Simulation summary

Q: What does HISS give for a sulfur atom occupying a carbon lattice site next to a silicon vacancy in 4H-silicon carbide (on the hexagonal site of C and the quasi-cubic site of Si, net spin 2 μB at charge 0 and 1 μB at charge -1) (remark: the spin is unsure; this method missed its lab check)?
A: The ε(0/-) − E_v is 2.21 eV and the E_c − ε(0/-) is 1.47 eV.

Task: estimate the HSE06 result for C on O's site next to interstitial H in α-Al2O3 [R-3c] (net spin 0 μB at charge +3 and 1 μB at charge +2, in a metastable form at charge +2) (remark: it has rearranged away from the named sites; one charge is never the lowest (negative U)).
Answer: ε(3+/2+) − E_v 2.80 eV and E_c − ε(3+/2+) 5.31 eV